Calculated properties

At the RPBE on r²SCAN geometries level, dissolved Ru in W in Pm-3n (remark: the same calculation in r2SCAN missed its lab check) shows an equilibrium activation energy of diffusion as an interstitial, from its most stable site of 7.08 eV.

At the r²SCAN+rVV10 level, an isolated slab with 2 metal-atom layers built from bulk ferroelectric Pca21 Hf0.5Zr0.5O2 in the (111) orientation (polar c axis, alternating Hf and Zr planes, relaxed in-plane lattice parameters, as-cut areas used, clean surfaces labeled by the as-cut polarization) (remark: not checked against measurements) shows an energy of the crystal that it was cut from relative to the bulk monoclinic (P21/c) phase of 38.7 meV per cation.

According to rev-vdW-DF2, a 6-atom ruthenium cluster supported on monolayer HfS2 in the 1T phase (without surface reaction) (remark: the same calculation in r2SCAN+rVV10 missed its lab check; a larger cell may hold a lower, longer shape; rests on an intact structure that is metastable against reacting with the surface; the flat form isn't level) has an energy of the heaped or upright form less the flat-lying form of 0.00 eV.

According to r²SCAN-D4//ωB97X-D3(BJ), the dissociative attachment process e + CF3CH2I → I + CF3CH2⁻ in the gas phase (parent molecule: 1,1,1-trifluoro-2-iodoethane) (remark: not checked against measurements) has a thermochemical threshold energy at 0 K of 0.84 eV.

According to ωB97M-V//ωB97X-D3(BJ), the gas-phase dissociative ionization e⁻ + MeCpH → MeCp⁺ + H + 2 e⁻ (parent molecule: 1-methylcyclopentadiene) (remark: a ground state's spin is unsure) has a thermochemical threshold energy at 0 K of 11.38 eV.

According to r²SCAN+rVV10, WCl6 on the Si(100)-(2×1):H surface, one H on every dimer atom (molecular adsorption, coverage 0.85 nm⁻²) (remark: the gap nearly closes, so it's sensitive to the cell and method) has a shortest nonbonded distance from adsorbate Cl to surface Si of 3.36 Å and a largest change in W-Cl bond length on adsorption of 0.017 Å.

At the HSE06 level, an Ag atom occupying a Ga lattice site in β-gallium(III) oxide in C2/m, no. 12 (6-coordinate Ga site, mean Ga–O bond length 2.00 Å, spin-only moments 0 μB (charge +2) and 1 μB (charge +1)) (remark: such barriers missed their lab check, and real ones can be far lower) shows a Marcus capture barrier (electron capture at charge +2) of 2.28 eV.

At the PBE0-D3(BJ)//ωB97X-D3(BJ) level, the gas-phase ion-pair formation e⁻ + SbFCl → SbF⁺ + Cl⁻ + e⁻ (remark: not checked against measurements) shows a thermochemical threshold energy at 0 K of 8.51 eV.

At the HISS + transition-state theory with r²SCAN prefactors level, H_i in a-In-Ga-O (In:Ga = 2:1) (model 8 (180 atoms/cell)) (remark: a learned potential made the glass; the activation energy is too high, to judge by measurements) shows a log10 of the defect's diffusivity in cm²/s (charge +1, at 100 °C) of -20.9, a log10 of the defect's diffusivity in cm²/s (charge +1, at 200 °C) of -16.6, a log10 of the defect's diffusivity in cm²/s (charge +1, at 300 °C) of -13.9 and a log10 of the defect's diffusivity in cm²/s (charge +1, at 400 °C) of -11.9.

According to LAK ΔSCF on r²SCAN geometries, a Ga atom (neighbours O at 1.88, 1.94, 1.97 and 1.98 Å; H at 1.68 Å; nearest metal Ga at 2.81 Å; 1.68 Å from the defect) at interstitial H (charge -1; as H on metal; nearest metals Ga at 1.7 Å, Ga at 2.0 Å, Ga at 2.5 Å, Zn at 2.9 Å and Ga at 3.1 Å) in amorphous Ga-Zn oxide (Ga:Zn = 5:1) (remark: not checked against measurements; a learned potential made the glass; usually not the lowest form at this charge; without the cell's charged background, about 0.2 eV higher per unit of positive charge) has a core-level Ga 2p binding-energy shift (relative to its element's mean in the defect-free film) of -0.25 eV.

According to RPBE//rev-vdW-DF2, Ta(NH2)Cl2(ads) → Ta(NH2)Cl(ads) + Cl(ads) on ε-TaN(10-11) (N termination) (remark: this method puts whole depositions too far uphill) has a reaction energy (each species adsorbed separately) of -0.57 eV.

At the optB88-vdW//rev-vdW-DF2 level, the reaction CH3* + O* → CH2* + OH* on Ir(111) (remark: the same calculation in rev-vdW-DF2 missed its lab check) shows an activation barrier from the separately adsorbed reactants of 1.44 eV.